First-principles data

formula; symmetry; observed; functional; bulk modulus K [GPa]
orthorhombic Ti3CrGe8; C222; -; DFT (PBEsol); 121
cubic Sc6Ga2B; Fm-3m; -; DFT (r2SCAN); 72
As2Se3; C2/m; As2Se3 (amorphous): bulk modulus = 14 GPa; DFT (r2SCAN); 19
hexagonal Zr2B2N; P-6m2; -; DFT (r2SCAN); 250
ZrIn2; I41/amd; -; DFT (r2SCAN); 91
monoclinic Pd5Se2; C2/c; -; DFT (r2SCAN); 128
Ir3In3B; P-62m; -; r2SCAN+rVV10; 181
FeRu4AlB2; P-6m2; -; DFT (r2SCAN); 250